* Ni1 Si1 Ta1 (#166), (11-20) slab, film 7.7 angstroms in thickness: GGA-PBEsol density of states within about 0.2 eV of the Fermi energy 0.779 states/eV per atom